Calculated properties

α-TeO2 in P41212, Au on Te's site
functional: HSE06 hybrid DFT
dNN(Au–O) at q = +1: 1.96 Å
off-centre displacement of the Au atom at charge +1: 0.51 Å
dNN(Au–O) at q = -1: 1.99 Å
off-centre displacement of the Au atom at charge -1: 0.56 Å
dNN(Au–O) at q = -2: 2.06 Å
off-centre displacement of the Au atom at charge -2: 0.59 Å

cubic SrTiO3 in Pm-3m, Au on Ti's site
functional: DD-RSH-CAM
dNN(Au–O) at q = +1: 1.95 Å
off-centre displacement of the Au atom at charge +1: 0.00 Å
dNN(Au–O) at q = -1: 1.98 Å
off-centre displacement of the Au atom at charge -1: 0.01 Å
dNN(Au–O) at q = -2: 2.10 Å
off-centre displacement of the Au atom at charge -2: 0.02 Å

TiZrPb2O6 in R3m, rhombohedral, Au atom occupying a Zr lattice site
functional: DD-RSH-CAM
remark: this charge state isn't settled
dNN(Au–O) at q = +4: 1.93 Å
off-centre displacement of the Au atom at charge +4: 0.33 Å
dNN(Au–O) at q = +3: 1.94 Å
off-centre displacement of the Au atom at charge +3: 0.30 Å
dNN(Au–O) at q = +1: 1.93 Å
off-centre displacement of the Au atom at charge +1: 0.32 Å

ZrHfO4 in P21, monoclinic, Au interstitial, an ordered alloy
functional: DD-RSH-CAM
dNN(Au–O) at q = +4: 1.94 Å
dNN(Au–O) at q = +3: 1.94 Å
dNN(Au–O) at q = +2: 2.02 Å
dNN(Au–O) at q = +1: 2.09 Å
dNN(Au–O) at q = -1: 2.44 Å

ferroelectric NbLiO3, Au atom occupying a Nb lattice site
functional: HSE06 hybrid DFT
remark: this charge state isn't settled
dNN(Au–O) at q = -3: 2.10 Å
off-centre displacement of the Au atom at charge -3: 0.07 Å
dNN(Au–O) at q = -4: 1.99 Å
off-centre displacement of the Au atom at charge -4: 0.92 Å